Relaxed structures from a DFT study of Zn on Al's site near the interface of amorphous Al2O3 on amorphous InGaZnO4

They can include metastable forms and reference structures, such as a clean host or a free molecule. Learned potentials proposed many of the starting structures, and made any amorphous part.

A periodic cell (Al103Ga40In40O316Zn41, net moment 1 μB), relaxed in HSE06:
540
Lattice="11 11 0 -11 11 0 0 0 25.6374" pbc="T T T"
O -3.416 9.469 0.223
O 7.584 9.462 0.236
O 0.267 9.909 0.233
O 0.261 20.908 0.241
Ga -2.705 3.745 0.319
Ga -2.695 14.745 0.294
In 2.59 3.957 0.498
In 2.587 14.952 0.482
O -5.293 7.195 0.642
O 5.7 7.189 0.625
Zn -4.084 11.233 0.646
Zn 6.873 11.214 0.63
Zn -7.449 11.547 0.67
Zn 3.558 11.539 0.672
Ga -5.308 5.308 1.072
O -2.011 5.32 1.08
In -0.042 6.134 1.144
In -7.415 7.517 1.057
In 3.587 7.526 1.067
O 1.395 7.706 1.109
In -1.588 9.072 1.056
Ga -5.304 16.313 1.071
O -2.009 16.318 1.055
In -0.037 17.127 1.136
O 1.396 18.706 1.106
In -1.589 20.076 1.077
O -5.146 14.229 1.171
O 5.855 14.218 1.175
O 3.844 5.403 1.293
O 3.84 16.399 1.275
O -1.924 2.677 1.625
Zn -0.015 2.885 1.634
O -7.646 9.806 1.576
O 3.344 9.786 1.565
O -7.93 13.213 1.632
O 3.064 13.213 1.621
O -1.92 13.68 1.61
Zn -0.011 13.881 1.607
O 0.39 0.954 1.746
O 0.395 11.957 1.721
Zn -9.523 9.637 1.817
Zn 1.471 9.639 1.821
O 0.92 4.476 2.187
O 5.734 11.285 2.246
O 0.929 15.462 2.165
O -5.178 11.29 2.316
O -1.322 7.525 2.522
O -2.179 10.558 2.489
O -1.329 18.508 2.52
O 8.842 10.522 2.565
Ga -5.173 13.109 2.564
Ga 5.827 13.079 2.559
O -4.605 5.56 2.856
Zn -2.539 5.778 2.938
O -4.595 16.577 2.856
Zn -2.544 16.779 2.909
O -6.681 7.697 3.058
O 4.35 7.712 3.072
Ga -0.614 11.288 3.085
Ga 10.408 11.28 3.132
In 4.331 9.894 3.426
Ga -8.131 13.016 3.431
Ga 2.874 13.017 3.419
Zn -2.141 2.814 3.542
O 0.427 9.723 3.488
In -6.703 9.87 3.454
Zn -2.138 13.856 3.519
O 0.442 20.696 3.487
O 1.109 6.726 3.712
O 1.108 17.699 3.671
O -3.824 13.047 3.818
O 7.175 12.979 3.811
Ga -0.224 7.971 3.947
O -6.38 13.671 3.875
O 4.63 13.652 3.877
Ga 1.384 15.86 3.942
Ga -0.222 18.94 3.94
Ga 1.373 4.878 3.963
Zn -5.976 15.689 3.984
Zn 5.034 15.653 3.987
In -3.601 10.906 4.133
O -8.068 11.339 4.118
O 2.937 11.339 4.093
O -1.695 4.518 4.264
Zn 2.936 7.12 4.265
In -4.961 7.32 4.274
In 6.069 7.357 4.306
In 7.495 10.897 4.258
O -1.699 15.553 4.253
Zn 2.915 18.104 4.256
O 1.667 3.005 4.355
O -4.944 9.376 4.393
O 6.088 9.417 4.387
O 1.666 13.995 4.351
O -0.874 1.434 4.532
O -0.872 12.457 4.48
O 3.244 16.168 4.548
O 3.233 5.178 4.56
O -3.084 6.891 5.003
Zn -9.355 10.145 5.014
Zn 1.653 10.178 5.011
O -7.979 8.813 5.119
O 3.017 8.839 5.114
O -3.075 17.936 5.069
O -2.237 10.072 5.507
Ga -5.284 13.401 5.499
Ga 5.716 13.375 5.514
O -4.816 15.204 5.532
O 6.203 15.172 5.527
Zn 0.122 2.927 5.636
O -0.359 8.113 5.74
O 8.826 10.105 5.671
Zn 0.143 13.959 5.663
O -0.317 19.081 5.726
O 0.859 4.902 5.871
O -4.421 11.869 5.937
O 0.877 15.9 5.853
In -2.739 4.997 5.957
O 6.628 11.888 6.001
In -2.735 16.025 5.957
O -5.903 6.821 6.118
O 5.064 6.838 6.108
In 2.801 15.029 6.346
In 2.797 4.022 6.351
In -1.213 11.542 6.484
In -2.332 8.227 6.564
O -6.854 13.309 6.575
O 4.129 13.311 6.558
Zn 0.302 6.54 6.704
O -10.076 10.712 6.725
O 0.849 10.744 6.701
In 9.872 11.521 6.719
Zn 0.324 17.523 6.719
In -2.248 19.232 6.67
In -7.092 8.275 6.931
In 3.907 8.315 6.921
O -1.256 13.6 7.03
O -1.272 2.62 7.056
Zn -8.251 11.918 7.09
Zn 2.741 11.93 7.098
O 1.498 2.54 7.161
O 1.501 13.542 7.182
O -6.812 10.369 7.303
O 4.186 10.401 7.294
Zn -5.353 5.387 7.392
O -1.588 6.307 7.365
Zn -5.362 16.389 7.364
O -1.553 17.254 7.373
O 1.757 7.706 7.58
O 1.81 18.654 7.597
In -4.624 10.813 7.668
In 6.441 10.819 7.73
O -3.556 4.447 7.793
O -3.921 8.81 7.813
O 7.065 8.802 7.824
O -3.559 15.436 7.786
Ga 0.833 9.308 7.887
Ga 0.88 20.262 7.899
O 3.989 4.485 7.996
O 3.991 15.492 7.984
O -2.56 11.428 8.139
O 8.468 11.418 8.324
In -2.906 13.56 8.498
In 8.062 13.566 8.516
Ga -6.585 13.708 8.544
Ga 4.391 13.72 8.53
O -0.824 19.905 8.492
O -0.855 9.073 8.625
O 6.053 12.897 8.617
O -4.913 12.893 8.658
In 0.233 3.04 8.762
In 0.257 14.024 8.804
Zn -2.428 5.528 9.007
O -6.773 8.307 9.032
O 4.211 8.331 9.029
Zn -2.416 16.497 9.012
O -7.649 12.158 9.088
O 3.326 12.178 9.102
O -0.003 1.016 9.249
Ga -7.101 10.197 9.194
Ga 3.898 10.235 9.17
O -5.062 6.094 9.296
O 5.916 6.117 9.257
O 1.988 9.78 9.323
O -9.005 9.751 9.353
Zn 2.289 7.637 9.546
O -0.029 12.099 9.538
O -1.547 3.809 9.649
In -4.688 8.129 9.643
In 6.313 8.138 9.647
O -1.548 14.779 9.635
Zn 2.28 18.568 9.579
O -5.289 10.375 9.796
O 5.681 10.4 9.821
In -1.629 10.932 9.966
Zn -9.337 11.556 10.041
O 1.675 14.898 10.019
O 1.623 3.876 10.05
Ga -0.997 7.923 10.125
Zn 1.67 11.514 10.129
Ga -0.999 18.916 10.075
O -2.649 7.059 10.236
O -2.657 18.048 10.213
Ga 4.716 5.291 10.343
O 0.522 6.97 10.336
In 9.431 11.173 10.296
O -6.508 14.442 10.372
O 4.523 14.418 10.369
Ga 4.726 16.275 10.392
O 0.502 17.931 10.393
Zn 6.039 12.309 10.535
Zn -4.851 12.232 10.551
O -2.904 12.5 10.587
O 7.956 12.674 10.588
O 3.213 6.414 10.747
O 3.248 17.411 10.776
Ga 2.865 3.029 11.207
Ga 2.867 14.019 11.195
O -1.253 9.385 11.29
O -1.257 20.355 11.253
In 1.303 5.438 11.565
In 1.196 16.325 11.604
In -1.882 2.945 11.723
O -8.828 12.412 11.671
O 2.174 12.411 11.711
In -1.795 13.842 11.727
O -7.596 9.341 11.841
O 3.379 9.332 11.86
O 5.438 5.931 12.009
Zn -3.431 6.312 12.008
Ga -6.752 7.499 11.991
Ga 4.231 7.513 11.978
O -5.094 8.467 11.966
O 5.9 8.479 11.961
Zn -3.419 17.281 11.963
O 0.057 3.683 12.09
O -5.525 5.903 12.055
O -0.809 1.048 12.162
O -5.753 12.22 12.228
O 5.213 12.197 12.248
O -0.046 14.688 12.259
Zn -6.004 10.328 12.398
Zn 5.006 10.31 12.368
O -2.88 15.518 12.387
O -2.765 4.606 12.534
O 2.861 15.26 12.519
O 2.806 4.245 12.563
O -0.868 12.086 12.802
Ga 0.877 1.167 12.935
Ga -1.22 8.97 13.089
Ga 0.956 12.26 13.07
Ga -1.201 19.952 13.058
O -2.708 7.793 13.224
O -2.694 18.782 13.215
Ga -8.704 9.082 13.313
Ga 2.276 9.102 13.34
Zn 4.353 4.909 13.425
O 0.327 5.687 13.406
O 0.527 8.299 13.415
O 0.534 19.273 13.417
O 3.248 7.305 13.489
Zn 4.384 15.855 13.46
O 3.279 18.356 13.521
O 7.862 13.109 13.636
O 0.594 16.61 13.642
Ga -5.07 13.041 13.685
Ga 5.996 12.96 13.677
Ga -4.322 8.449 13.785
Ga 6.684 8.437 13.774
O -3.222 13.184 13.775
O -9.474 10.718 13.856
O 1.55 10.746 13.932
O -5.129 14.846 14.011
O 5.913 14.764 14.011
Al 0.07 14.991 14.046
Al -3.24 15.054 14.049
Al -3.275 4.048 14.131
O -4.778 10.194 14.08
O 6.261 10.188 14.089
Zn -0.035 4.022 14.166
O 1.03 13.537 14.336
O 0.48 2.151 14.416
O 9.532 10.067 14.506
Al 0.568 6.935 14.564
O -1.519 9.945 14.596
Al 0.64 17.979 14.647
In -1.702 12.076 14.794
O -1.549 14.804 14.832
In 9.359 12.222 14.902
O -3.523 16.575 15.025
O -1.775 3.612 15.066
O -3.549 5.604 15.066
O -7.921 9.229 15.112
O 3.07 9.172 15.114
O 5.732 7.579 15.205
Al 3.593 7.449 15.312
Al -7.364 7.512 15.337
O -5.255 7.631 15.253
O 4.144 16.702 15.347
O 4.114 5.663 15.363
O -5.713 12.457 15.358
O 5.378 12.451 15.39
O 1.911 6.667 15.625
O -0.827 7.208 15.592
Al -9.097 10.434 15.622
O -0.82 18.273 15.572
Al 1.948 10.418 15.677
Al -4.84 10.946 15.678
Al 6.222 10.922 15.696
O 1.972 17.766 15.739
O 2.993 3.347 15.765
O 3.096 14.404 15.843
Al -5.172 16.672 15.799
Al -5.171 5.735 15.874
Al -1.164 8.957 16.029
Al -2.37 17.507 16.048
Al -1.197 20.027 15.951
Al 1.286 2.468 16.122
O 0.634 4.213 16.145
Al 2.414 4.997 16.088
Al -2.388 6.494 16.109
Al 1.421 13.525 16.085
O 0.681 15.268 16.099
Al 2.459 16.047 16.091
O -3.199 11.333 16.215
O 8.172 8.291 16.302
O 7.86 11.341 16.253
O -8.816 11.983 16.31
O 2.249 11.994 16.312
O -2.8 8.261 16.401
O 0.453 9.651 16.388
Al -6.451 13.761 16.39
Al 4.622 13.76 16.416
O 0.421 20.687 16.369
O -0.464 12.878 16.454
O -0.501 1.86 16.704
Al -1.165 14.582 16.655
Al -1.25 3.55 16.813
O 5.522 9.73 16.782
O -5.481 9.768 16.814
O -5.268 15.09 16.764
O 5.752 15.122 16.786
Al 6.507 8.207 16.911
Al -4.481 8.251 16.959
O -2.916 13.817 17.23
O -2.06 16.152 17.178
O -2.103 5.149 17.261
O 3.911 7.639 17.273
O -7.05 7.672 17.294
O -4.321 17.384 17.331
O -4.346 6.419 17.397
O 8.032 13.801 17.415
Al -3.718 15.325 17.599
Al -3.75 4.33 17.692
O -8.296 10.168 17.703
O 2.721 10.15 17.68
Al 4.177 9.284 17.832
Al 7.891 12.127 17.848
Al -3.106 12.164 17.771
O 2.496 5.204 17.85
Al -6.834 9.321 17.85
O -6.731 12.934 17.909
O 4.306 12.931 17.928
O 2.525 16.218 17.86
O 1.536 2.583 18.095
Al 0.973 9.578 18.1
Al 2.636 12.051 18.141
O 1.544 13.582 18.058
Al 0.953 20.591 18.086
Al -8.394 12.052 18.154
Al 2.723 17.883 18.336
Al 2.719 6.857 18.355
O -0.676 14.518 18.49
O 1.365 18.952 18.549
O -0.689 3.535 18.594
O 1.373 7.942 18.57
O -0.798 9.099 18.61
O -4.52 11.557 18.648
Al -0.11 12.794 18.632
Al 1.153 15.309 18.631
O -0.803 20.099 18.615
Al -0.138 1.784 18.669
Al 1.131 4.303 18.662
O -4.266 8.517 18.736
O 6.72 8.473 18.695
O 6.458 11.487 18.653
O -1.676 11.817 18.742
O 0.874 11.211 18.828
O 9.297 11.806 18.844
O 0.109 5.763 18.914
O -10.144 11.206 18.856
O 0.121 16.75 18.898
Al -3.797 17.769 19.135
Al -3.803 6.808 19.187
Al -1.541 16.051 19.202
Al -1.551 5.076 19.263
Al -0.307 7.45 19.308
O -3.541 15.748 19.31
O -2.061 17.832 19.313
Al -0.306 18.442 19.279
O -3.56 4.782 19.385
O -2.066 6.855 19.371
Al -5.897 12.523 19.457
Al 5.111 12.496 19.477
O 4.536 9.327 19.621
O -6.463 9.36 19.634
Al -1.527 10.319 19.664
Al 9.476 10.285 19.698
Al 6.365 9.94 19.794
Al -4.632 9.989 19.802
O -7.66 11.897 19.881
O 3.339 11.873 19.876
O 3.453 17.752 19.945
O 3.456 6.724 19.954
O 5.944 6.383 20.336
O 1.881 15.248 20.338
O 1.867 4.253 20.361
O -5.064 6.412 20.382
O 0.453 12.923 20.438
O -5.025 13.814 20.444
O 0.446 1.913 20.475
O 7.976 10.127 20.511
O -3.017 10.197 20.511
O 5.98 13.8 20.453
Al -6.168 7.786 20.744
Al 4.837 7.753 20.739
Al -10.048 11.199 20.744
Al 0.966 11.207 20.719
O 2.049 9.759 20.847
Al -4.854 15.626 20.784
Al 6.14 15.636 20.811
O -8.943 9.769 20.867
Al -7.257 10.488 20.944
Al 3.743 10.456 20.939
O 5.561 11.344 20.885
O -5.441 11.371 20.877
O -1.24 15.714 20.935
O -1.24 4.727 20.982
O 0.107 7.477 21.031
O 0.103 18.478 21.006
Al 2.942 5.474 21.078
O -0.569 10.395 21.094
Al 2.946 16.484 21.054
O -0.575 21.378 21.127
Al 1.297 3.003 21.489
O -4.812 8.811 21.457
O 6.181 8.772 21.456
Al 1.302 14.005 21.468
O 4.37 4.571 21.644
O 4.371 15.579 21.639
Al 0.059 5.783 21.842
Al 1.658 8.178 21.785
Al -4.41 12.673 21.806
Al 6.594 12.662 21.814
Al 0.053 16.783 21.803
Al 1.653 19.176 21.778
O -7.396 8.248 22.009
O 3.606 8.253 21.999
Al -3.413 9.631 22.134
Al 7.575 9.603 22.141
O 1.82 17.284 22.15
O 1.828 6.288 22.173
O -2.745 13.35 22.237
O -3.823 4.859 22.322
O 8.255 13.348 22.257
O -3.817 15.859 22.294
Al -2.142 4.2 22.414
Al -2.132 15.201 22.383
O 0.995 11.48 22.53
O -8.313 13.454 22.512
O 2.69 13.46 22.499
O -10.01 11.466 22.558
O 0.434 14.98 22.622
O 0.447 3.985 22.651
O 3.85 10.929 22.744
O -7.14 10.941 22.756
Al -0.397 10.25 22.874
Al -6.86 14.365 22.919
Al 4.143 14.368 22.912
Al -0.405 21.242 22.9
O -1.947 9.08 22.984
O 9.043 9.073 23.003
O -4.009 11.118 23.003
O 6.985 11.102 22.995
O -1.208 5.942 23.119
O -5.394 13.398 23.122
O 5.606 13.398 23.119
O -1.214 16.939 23.084
O 0.762 8.87 23.279
Al -8.54 11.852 23.317
Al 2.463 11.857 23.304
O 0.751 19.851 23.281
O -5.968 6.462 23.611
O 5.036 6.458 23.578
Al -6.851 7.928 23.632
Al 4.151 7.922 23.625
Al -4.424 5.769 23.725
Al -5.651 10.848 23.721
Al 5.34 10.839 23.704
Al -4.423 16.76 23.704
Al -1.72 7.472 23.765
Al -1.716 18.459 23.765
Al -2.307 12.722 23.852
Al 8.696 12.725 23.872
O -1.691 3.539 24.206
O -3.417 7.173 24.189
O -5.632 9.143 24.241
O 5.375 9.136 24.233
O -1.014 11.53 24.172
O 9.981 11.528 24.196
O -1.69 14.54 24.185
O -3.416 18.159 24.186
Al 0.096 3.922 24.338
Al 0.097 14.922 24.314
O -6.937 14.481 24.683
O 4.066 14.482 24.676
O 2.837 8.055 24.757
O 2.833 19.065 24.76
Al 1.048 8.4 25.01
O -8.864 11.532 24.975
O 2.143 11.531 24.961
Al 5.713 13.646 25.017
Al -5.282 13.657 25.017
Al 1.041 19.395 25.012
O -4.304 4.618 25.11
O -4.31 15.61 25.092
O 1.006 5.119 25.225
O -0.732 7.669 25.228
Al -4.441 8.227 25.189
Al 6.566 8.221 25.184
O -5.805 11.82 25.213
O 5.181 11.817 25.184
O -3.496 12.961 25.169
O 7.495 12.955 25.176
O 1.004 16.119 25.205
O -0.735 18.663 25.232
O 0.559 2.561 25.346
O 0.563 13.56 25.319
Al 0.429 0.739 25.511
Al 0.436 11.737 25.491
